First-principles data

* Ru(acac)3 adsorbed on hydroxylated monoclinic HfO2(-111), with 2.3 terminal OH and 2.3 bridging OH per nm², non-dissociative adsorption, θ = 0.57 nm⁻²: r2SCAN+rVV10 (remark: partly dissociated, with a bond stretched by over 18%) surface deformation energy 1.34 eV, ΔE_def of the adsorbate 2.74 eV, interaction energy between the deformed adsorbate and the deformed surface -6.36 eV, nonlocal dispersion component of E_ads -1.18 eV
* gaseous NbS, name: niobium monosulfide: r2SCAN-D4//ωB97X-D3(BJ) (remark: not checked against measurements) vertical ionization energy 7.58 eV, adiabatic IP 7.59 eV, vertical electron affinity EA_v 0.96 eV